According to r²SCAN+D3(BJ)+SOC, the (11-20) surface of Bi2AsSe [R-3m] (10.2 Å film) has a work function φ of 4.39 eV.